| compound | space group | case | method | volume [Å3/atom] |
|---|---|---|---|---|
| KMgCuS2 | P2/c | - | r2SCAN | 23.6 |
| CuCs3F6 | P-1, no. 2 | under 4 GPa pressure | HSE06 | 19.0 |